First-principles data

As measured, unstrained ZnSiAs2 (chalcopyrite, I-42d) has a smallest direct gap of 2.13 eV (298 K). r²SCAN predicts that chalcopyrite zinc silicon diarsenide (biaxially strained by -3% in the (001) plane) has a calculated Eg^dir of 1.611 eV.